compound & space group & case & functional & remark & result \\
\hline
Sc$_3$AsS$_3$ (100) surface & I4$_1$32 & - & HSE06, as a correction to r2SCAN+rVV10 & - & ionisation energy by HSE06 at the most stable face 5.15 eV; electron affinity by HSE06 4.38 eV \\
wolframite-type TaScO$_4$ (010) surface & - & - & HSE06, as a correction to r2SCAN & - & ionisation energy by HSE06 at the most stable face 8.18 eV; electron affinity by HSE06 2.35 eV \\
HgCdS$_2$HCl (001) surface & P2$_1$/m & - & HSE06, as a correction to r2SCAN+rVV10 & - & ionisation energy by HSE06 at the most stable face 6.28 eV; electron affinity by HSE06 4.06 eV \\
GaAc$_2$N$_3$ (010) surface & C2/c & - & HSE06, as a correction to r2SCAN+rVV10 & - & ionisation energy by HSE06 at the most stable face 2.48 eV; electron affinity by HSE06 -0.21 eV \\
InO$_2$H (010) surface & Pmn2$_1$ & - & HSE06, as a correction to r2SCAN+rVV10 & about 1.2 eV more on a face of like energy & ionisation energy by HSE06 at the most stable face 6.26 eV; electron affinity by HSE06 2.55 eV \\
Cu$_3$La$_3$Sb$_4$ (110) surface & I$\bar{4}$3d & - & HSE06, as a correction to r2SCAN+rVV10 & about 1.0 eV more on a face of like energy & ionisation energy by HSE06 at the most stable face 3.61 eV; electron affinity by HSE06 3.09 eV \\
SmPS$_4$ (101) surface & I4$_1$/acd & - & HSE06, with the vacuum from r2SCAN & 4f levels left out & ionisation energy by HSE06 at the most stable face 6.60 eV \\
Ru$_7$Zr$_8$FeNiTe$_8$ (110) surface & F$\bar{4}$3m & - & HSE06, as a correction to r2SCAN+rVV10 & a learned potential puts a cut that couldn't be used 0.15 J/m² lower & ionisation energy by HSE06 at the most stable face 3.84 eV; electron affinity by HSE06 2.80 eV \\
Sr$_3$Ba$_6$Na$_4$Rb$_2$Te$_{12}$ (0001) surface & P$\bar{3}$m1 & - & HSE06, as a correction to r2SCAN+rVV10 & - & ionisation energy by HSE06 at the most stable face 1.74 eV; electron affinity by HSE06 -0.88 eV \\
AlScTeS$_2$ (0001) surface & P$\bar{3}$m1 & - & HSE06, as a correction to r2SCAN+rVV10 & about 2.3 eV less on a face of like energy & ionisation energy by HSE06 at the most stable face 7.76 eV; electron affinity by HSE06 5.15 eV \\
Li10Ca4CdSi5S20 & I222 & (100) surface & HSE06, as a correction to r2SCAN+rVV10 & a learned potential puts a cut that couldn't be used 0.23 J/m² lower; the crystal distorts in a learned potential & ionisation energy by HSE06 at the most stable face 7.19 eV; electron affinity by HSE06 4.56 eV \\
Cd$_6$OHS$_5$Cl (001) surface & P2$_1$/m & - & HSE06, as a correction to r2SCAN+rVV10 & - & ionisation energy by HSE06 at the most stable face 7.60 eV; electron affinity by HSE06 5.27 eV \\